Computed values

Zr3Pd4Bi4 in P-43m; r2SCAN; crystallographic density D_x: 9.52 g/cm³; energy relative to competing phases: 34 meV/atom; cohesion energy: 4.44 eV/atom
wurtzite-derived Mg2SbN3; r2SCAN; crystallographic density D_x: 4.35 g/cm³; energy relative to competing phases: -14 meV/atom; cohesion energy: 3.92 eV/atom
ThNiAs2 in P4/nmm; r2SCAN; crystallographic density D_x: 9.37 g/cm³; energy relative to competing phases: 52 meV/atom; cohesion energy: 5.07 eV/atom; DOS at E_F: 0.85 per eV per atom
zinc-blende GaN; r2SCAN+rVV10; crystallographic density D_x: 6.15 g/cm³; energy relative to competing phases: 7 meV/atom; cohesion energy: 4.62 eV/atom; vs experiment: density = 6.095 g/cm³ (zincblende); GaN (P63mc): cohesive energy = 204.8 kcal/mol, or 4.44 eV per atom
IrPt2 in Cmcm; r2SCAN; crystallographic density D_x: 21.61 g/cm³; energy relative to competing phases: 79 meV/atom; cohesion energy: 6.08 eV/atom; DOS at E_F: 1.31 per eV per atom
D03 Fe3Ge; r2SCAN; crystallographic density D_x: 8.38 g/cm³; energy relative to competing phases: 65 meV/atom; cohesion energy: 4.48 eV/atom; DOS at E_F: 0.71 per eV per atom
Mg2CdSe3 in Cc; r2SCAN; crystallographic density D_x: 4.07 g/cm³; energy relative to competing phases: 4 meV/atom; cohesion energy: 3.24 eV/atom
Ti3InC2 MAX phase; r2SCAN; crystallographic density D_x: 5.84 g/cm³; energy relative to competing phases: -16 meV/atom; cohesion energy: 6.16 eV/atom; DOS at E_F: 0.28 per eV per atom
L12 Cu3Al; r2SCAN; crystallographic density D_x: 7.48 g/cm³; energy relative to competing phases: 11 meV/atom; cohesion energy: 4.01 eV/atom; DOS at E_F: 0.28 per eV per atom
Mn3Co4Ga in I4/mmm; r2SCAN; crystallographic density D_x: 8.54 g/cm³; energy relative to competing phases: 44 meV/atom; cohesion energy: 4.08 eV/atom; DOS at E_F: 0.62 per eV per atom
Re3Ge7 in Cmcm; r2SCAN; crystallographic density D_x: 10.98 g/cm³; cohesion energy: 4.95 eV/atom; DOS at E_F: 0.16 per eV per atom
Sr2MgTeO6 in C2/m; r2SCAN; crystallographic density D_x: 5.65 g/cm³; energy relative to competing phases: -64 meV/atom; cohesion energy: 5.01 eV/atom
alpha-Ta5Si3 in I4/mcm; r2SCAN; crystallographic density D_x: 13.01 g/cm³; cohesion energy: 7.34 eV/atom; DOS at E_F: 0.417 per eV per atom; vs experiment: density = 13.06 g/cm³ (X-ray)
Ti6GaC4 in Cmcm; r2SCAN; crystallographic density D_x: 5.11 g/cm³; energy relative to competing phases: 16 meV/atom; cohesion energy: 6.48 eV/atom; DOS at E_F: 0.41 per eV per atom
W2B in I4/mcm; r2SCAN; crystallographic density D_x: 17.09 g/cm³; energy relative to competing phases: -13 meV/atom; cohesion energy: 7.64 eV/atom; DOS at E_F: 0.54 per eV per atom; vs experiment: density = 17.09 g/cm³ (tetragonal, theoretical (X-ray) density)
Sc2TeO6 in P321; r2SCAN; crystallographic density D_x: 4.88 g/cm³; energy relative to competing phases: -77 meV/atom; cohesion energy: 5.74 eV/atom